DFT-r2SCAN run on Ge dangling bond bonded to two Si atoms and one Ge atom near the interface between SiO2 and fully relaxed Si0.5Ge0.5(001), 0.5 Å into the Si0.5Ge0.5 from interface 2, total charge 0, reaction: Ge• + HCl → Ge-Cl + H (remark: one path at one site in one model; a route with other bond changes is lower; the released atom ends up bonded, not free; not checked against measurements) finished: TS energy referenced to the separated reactants, neutral dangling bond and gas-phase HCl = 1.07 eV